Calculated properties

| formula | space group | functional | result | lab value |
|---|---|---|---|---|
| Hg5Al2Cl8 | P-1, No. 2 | r2SCAN+D4 | calculated density 5.18 g cm⁻³; energy above the convex hull of competing phases 5 meV per atom | - |
| LiGeBO4 | I-4, No. 82 | r2SCAN+U | calculated density 3.67 g cm⁻³; energy above the convex hull of competing phases -15 meV per atom | - |
| Na3Li2Au3O4 | P1 | r2SCAN meta-GGA | calculated density 6.43 g cm⁻³; crystal binding energy relative to isolated atoms 3.47 eV atom⁻¹ | - |
| Mn2CrHf2N5 | R3m, No. 160 | r2SCAN+rVV10 | calculated density 9.01 g cm⁻³; crystal binding energy relative to isolated atoms 6.05 eV atom⁻¹ | - |
| K2CaBeF6 | Fm-3m, No. 225 | r2SCAN+rVV10 | calculated density 3.17 g cm⁻³; energy above the convex hull of competing phases 143 meV per atom; crystal binding energy relative to isolated atoms 4.82 eV atom⁻¹ | - |
| Sc2Zr3N6 | C2/m, No. 12 | r2SCAN meta-GGA | calculated density 5.26 g cm⁻³; energy above the convex hull of competing phases 76 meV per atom; crystal binding energy relative to isolated atoms 6.77 eV atom⁻¹ | - |
| SrCuAs | P63/mmc, No. 194 | DFT (PBE) | calculated density 5.49 g cm⁻³; crystal binding energy relative to isolated atoms 3.51 eV atom⁻¹; D(EF) 0.04 per eV per atom | - |
| LaH3 | Fm-3m | r2SCAN meta-GGA | calculated density 5.45 g cm⁻³; energy above the convex hull of competing phases -30 meV per atom; crystal binding energy relative to isolated atoms 3.41 eV atom⁻¹ | density = 5.26 g/cm³ |
| La2O2Br | Cmcm, No. 63 | r2SCAN+rVV10 | calculated density 5.52 g cm⁻³; energy above the convex hull of competing phases 31 meV per atom; crystal binding energy relative to isolated atoms 6.35 eV atom⁻¹; D(EF) 0.16 per eV per atom | - |
| MgGaGe | P4/nmm, No. 129 | DFT (PBE) | calculated density 4.50 g cm⁻³; energy above the convex hull of competing phases 124 meV per atom; crystal binding energy relative to isolated atoms 2.63 eV atom⁻¹; D(EF) 0.42 per eV per atom | - |
| Cs2KCl | I-42d | DFT (PBE) | calculated density 1.65 g cm⁻³; crystal binding energy relative to isolated atoms 1.83 eV atom⁻¹; D(EF) 0.49 per eV per atom | - |
| Y(BF4)F2 | I-4 | r2SCAN meta-GGA | calculated density 3.29 g cm⁻³; crystal binding energy relative to isolated atoms 5.69 eV atom⁻¹ | - |
| CuTaTe2Se | Pnma, No. 62 | r2SCAN+D4 | calculated density 7.84 g cm⁻³; energy above the convex hull of competing phases 82 meV per atom; D(EF) 0.10 per eV per atom | - |
| MgSn2F6 | P21/c, No. 14 | r2SCAN meta-GGA | calculated density 3.63 g cm⁻³; energy above the convex hull of competing phases 27 meV per atom; crystal binding energy relative to isolated atoms 4.35 eV atom⁻¹ | - |
| RbCrBr3 | C2/c, No. 15 | r2SCAN+rVV10 | calculated density 4.17 g cm⁻³; energy above the convex hull of competing phases -6 meV per atom; crystal binding energy relative to isolated atoms 3.22 eV atom⁻¹ | - |
| EuMg2Ge2 | P4/mmm, No. 123 | r2SCAN meta-GGA | calculated density 5.14 g cm⁻³; energy above the convex hull of competing phases 24 meV per atom; crystal binding energy relative to isolated atoms 3.19 eV atom⁻¹; D(EF) 0.46 per eV per atom | - |
| divanadium pentoxide (V2O5) | I41, No. 80 | r2SCAN+U | calculated density 1.81 g cm⁻³ | V2O5 (rhombic, Pmmn): density = 3.357 g/cm³ (291 K) |
| NiAs-type titanium monosulphide | - | r2SCAN meta-GGA | calculated density 4.48 g cm⁻³; energy above the convex hull of competing phases 65 meV per atom; crystal binding energy relative to isolated atoms 5.40 eV atom⁻¹; D(EF) 0.71 per eV per atom | density = 4.46 g/cm³ |
| Mn4Si | R-3m, No. 166 | r2SCAN meta-GGA | calculated density 6.12 g cm⁻³; crystal binding energy relative to isolated atoms 3.52 eV atom⁻¹; D(EF) 0.679 per eV per atom | - |
| MgMnF4 | P21/c | r2SCAN+U+rVV10 | calculated density 3.63 g cm⁻³; energy above the convex hull of competing phases 8 meV per atom | - |
| Ruddlesden-Popper Ba2PbO4 | I4/mmm | DFT (PBE) | calculated density 7.08 g cm⁻³; energy above the convex hull of competing phases -23 meV per atom; crystal binding energy relative to isolated atoms 4.72 eV atom⁻¹ | density = 7.34 g/cm³ (tetragonal) |
| K2LiCrBr6 | P-3m1, No. 164 | r2SCAN+rVV10 | calculated density 3.61 g cm⁻³; energy above the convex hull of competing phases 3 meV per atom; crystal binding energy relative to isolated atoms 3.18 eV atom⁻¹ | - |
| double perovskite Ba2ScTaO6 | Fm-3m, No. 225 | r2SCAN meta-GGA | calculated density 7.09 g cm⁻³; energy above the convex hull of competing phases -103 meV per atom; crystal binding energy relative to isolated atoms 6.81 eV atom⁻¹ | - |
| TiIrSn | F-43m | r2SCAN meta-GGA | calculated density 10.14 g cm⁻³; energy above the convex hull of competing phases 59 meV per atom; crystal binding energy relative to isolated atoms 5.69 eV atom⁻¹; D(EF) 0.86 per eV per atom | - |
| Mn2TeO6 | P312 | r2SCAN+U | calculated density 5.47 g cm⁻³ | Mn2TeO6 (trirutile, P42/mnm): density = 5.69 g/cm³ (powder, 293 K, pycnometry) |
| LiV3O4 | P-1, No. 2 | r2SCAN meta-GGA | calculated density 5.02 g cm⁻³; crystal binding energy relative to isolated atoms 5.78 eV atom⁻¹ | - |
| potassium metaaluminate (KAlO2) | Cmce, No. 64 | r2SCAN meta-GGA | calculated density 2.65 g cm⁻³; energy above the convex hull of competing phases 62 meV per atom; crystal binding energy relative to isolated atoms 5.28 eV atom⁻¹ | - |
| LiZnGaF6 | P-31c | r2SCAN+U | calculated density 4.53 g cm⁻³ | - |
| Ag2HgSF2 | Cmcm | r2SCAN meta-GGA | calculated density 7.07 g cm⁻³; energy above the convex hull of competing phases 34 meV per atom; crystal binding energy relative to isolated atoms 2.69 eV atom⁻¹ | - |
| Tl3Cr(O2)4 | I-42m | r2SCAN+U | calculated density 7.04 g cm⁻³; energy above the convex hull of competing phases 333 meV per atom | - |
| vanadium(IV) fluoride (VF4) | P21/c, No. 14 | r2SCAN+U+rVV10 | calculated density 3.49 g cm⁻³; energy above the convex hull of competing phases -37 meV per atom | density = 3.15 g/cm³ (293 K, pyknometry) |
| Pb2MgTeO6 | R-3, No. 148 | DFT (PBE) | calculated density 8.29 g cm⁻³; energy above the convex hull of competing phases 19 meV per atom; crystal binding energy relative to isolated atoms 4.27 eV atom⁻¹ | - |